Simulation summary

Fm-3m Au(110) on R-3m RbYS2(10-14); r2SCAN+rVV10; smallest cross-interface atomic separation: 2.42 Å; potential step due to the interface dipole: 2.04 eV